{"formula": "InGaZnO4 in the amorphous phase", "case": "O atom (bonded to 2 In and 2 Ga; 2.35 Å from the defect) at interstitial H (charge +1; as a hydroxyl; nearest metals Ga at 2.4 Å, Zn at 2.4 Å, Zn at 2.5 Å, Zn at 2.8 Å and Ga at 2.9 Å)", "xc": "LAK on r²SCAN geometries", "remark": "such values missed their lab check; a learned potential made the glass", "C_Q (e²qQ/h) of ¹⁷O [MHz]": 2.63}